{"formula": "ZnTe", "case": "carriers: holes", "xc": "DFT-HSE06", "minimum same-k energy spacing between the topmost valence band and the next near the valence band maximum in HSE06 [eV]": 0.00}